First-principles data

We ran r2SCAN molecular dynamics on one impact of a neutral 25 eV He atom on bare (100) face of W (incident along the normal, on a line that passes 1.41 Å from W at the top and 1.74 Å from W at the top, slab at 0 K) (remark: not checked against measurements; one trajectory, not a mean) and found that its number of unhealed bond breaks in the slab is 0.00.
When one impact of a neutral 25 eV Ar atom on uncovered (-111) face of HfO2 in the monoclinic phase (incident along the normal, aimed at a point 0.1 Å from the highest Hf atom, on a line that passes 1.69 Å from O at the top and 0.10 Å from Hf 0.9 Å below the top, slab at 0 K) is calculated with r2SCAN molecular dynamics (remark: not checked against measurements; one trajectory, not a mean), the number of unhealed bond breaks in the slab is 0.00.
When one impact of a neutral 14.3 eV Xe atom on bare (111) face of Pt (approach at 45° from perpendicular, extrapolated incoming path passing two first-layer Pt atoms at 1.40 and 1.12 Å, target temperature 0 K) is calculated with r2SCAN molecular dynamics (remark: not checked against measurements; one trajectory, not a mean), the number of unhealed bond breaks in the slab is 0.00.
When one impact of a neutral 75 eV Ar atom on adsorbate-free buckled-dimer Si(100)-p(2×2) surface (perpendicular incidence, nominal impact point 0.1 Å from the topmost Si, incidence axis 0.10 Å from Si in the top layer and 1.82 Å from Si 1.4 Å below that layer, Ts = 0 K) is calculated with r2SCAN molecular dynamics (remark: not checked against measurements; one trajectory, not a mean), the number of the slab's bonds left broken (between the atoms that remain, after relaxing) is 15 and the number of new bonds in the slab (between the atoms that remain, after relaxing) is 26.